First-principles data

Task: estimate the r2SCAN+D3(BJ) result for orthorhombic silicon(IV) selenide (space group Ibam) (+1.5% equibiaxial strain in (001), other strain components zero).
Answer: lowest optical-branch frequency at the BZ center (negative for an imaginary mode) 46.52 cm^-1

Q: What does GFN1-xTB (tight binding) give for InGaN₂ (space group P3m1) (+2% isotropic strain within the (0001) plane)?
A: The lowest optical-branch frequency at the BZ center (negative for an imaginary mode) is 78.67 cm^-1.

Experimentally, unstrained BaTiO3 (P4mm) has an electronic permittivity of 5.8 (from n squared) and a refractive index of 2.365 (at 546 nm). Experimentally, unstrained BaTiO3 (tetragonal, P4mm) has a size of the birefringence of 0.055 (single crystal, at 589 nm, 298 K).
Task: estimate the PBEsol result for tetragonal BaTiO3 (space group P4mm) (-2% biaxial strain in the (001) plane).
Answer: lowest optical-branch frequency at the BZ center (negative for an imaginary mode) 164.0 cm^-1, one-third of the trace of the high-frequency dielectric tensor 6.018, polarization-averaged long-wavelength refractive index 2.453 and double refraction (n_e − n_o) -0.195

Q: What does PBEsol give for CsCl-type AlRu (ε_[111] = -2%, uniaxial)?
A: The lowest optical-branch frequency at the BZ center (negative for an imaginary mode) is 317.2 cm^-1.

Q: What does MACE-MPA-0 (machine-learned potential) give for TiMo₂Al (space group Fm3̄m)?
A: The lowest optical-branch frequency at the BZ center (negative for an imaginary mode) is -75.28 cm^-1.

Task: estimate the PBE+D3(BJ) result for CdCl₂ (cadmium dichloride) (space group R3̄m) (ε_[11̄00] = -1.5%, uniaxial).
Answer: lowest optical-branch frequency at the BZ center (negative for an imaginary mode) 125.8 cm^-1

Q: What does LDA give for wurtzite SiGe (under uniaxial strain of -3.6% in the [0001] direction, other dimensions fixed)?
A: The lowest optical-branch frequency at the BZ center (negative for an imaginary mode) is 57.63 cm^-1.

Task: estimate the MACE-MPA-0 (machine-learned potential) result for Nd₂ZnTiO₆ (space group P4/mmm).
Answer: lowest optical-branch frequency at the BZ center (negative for an imaginary mode) -152.7 cm^-1